PtBiSb [P2_13], (001) facet, film thickness 9.9 Å by HSE06 hybrid DFT → average DOS within approximately ±0.2 eV of the Fermi level 0.293 states/eV per atom